DFT results

Pd3GaSn (space group P21/m) was studied in r2SCAN, where its resistivity–mean free path product along the worst axis equals 20.2 ×10⁻¹⁶ Ω m².
Within r2SCAN, Ni4PdCu3 (space group P2/c) is found to have a resistivity–mean free path product along the worst axis of 10.7 ×10⁻¹⁶ Ω m² and a degree of spin polarization of the current of 79 %.